Computed values

According to rev-vdW-DF2, the dissociation of adsorbed CHOH into adsorbed COH and H on Mo(110) has a C-H distance in the transition state (breaking bond) of 1.39 Å, a magnitude of the transition state's imaginary frequency (rigid slab) of 389 cm-1, a net Bader charge on the adsorbate in the transition state of -0.82 e and a zero-point correction to the forward barrier of -0.11 eV.